DFT results

* Ca2SnO4 in Pbam, Ge substituting for Sn, 1 in 8: r2SCAN lattice parameter a 5.735 Å, lattice parameter b 9.667 Å, c 3.248 Å, ⟨d⟩ from the doped site to its 6 NNs 1.970 Å, volume change per atom -1.203 %
* NaH2I in No. 11, Ca_Na, with 25% calcium: r2SCAN+D3(BJ) lattice parameter a 4.516 Å, lattice parameter b 4.409 Å, c 9.092 Å, ⟨d⟩ from the doped site to its 2 NNs 2.176 Å, volume change per atom -1.834 %
* digallium pentatelluride in No. 87, Na_Te (4-fold site), 1 of 20 replaced: r2SCAN lattice parameter a 8.156 Å, c 6.906 Å, ⟨d⟩ from the doped site to its 4 NNs 3.162 Å, volume change per atom 0.125 %
* Nb2Ru in No. 69: r2SCAN lattice parameter a 4.531 Å, lattice parameter b 4.527 Å, c 9.674 Å, crystal density 9.602 g cm⁻³, average nearest-neighbour interatomic distance 2.760 Å, mean separation ⟨d⟩ between niobium and its 14 closest neighbors 2.967 Å